Calculations on adsorbed CH3C(C)O on Cu(111) with rev-vdW-DF2 yield a closest C(ads)–Cu(surf) contact of 1.92 Å, a closest O(ads)–Cu(surf) contact of 2.07 Å, a maximum C–C bond distance in the adsorbate of 1.50 Å, a d_C–H of the adsorbed species of 1.10 Å and a d_C–O of the adsorbed species of 1.28 Å.